Al(111) (clean surface), ordered monolayer of the amine C18H39N (R-NH2 → RNH2*, R = octadecyl), 4.84 molecules per nm², 1 per cell; rev-vdW-DF2 (remark: this kind of calculation missed its lab check; such tilts were far too large); chain tilt with respect to the substrate normal 34 degrees
bare Cu(100), ordered monolayer of the carboxylic acid C7H5F9O2 (R-COOH → RCOO* + ½ H2, R = 1H,1H,2H,2H-perfluorohexyl), 3.16 molecules per nm², 1 per cell; rev-vdW-DF2 (remark: this kind of calculation missed its lab check; such tilts were far too large); chain tilt with respect to the substrate normal 49 degrees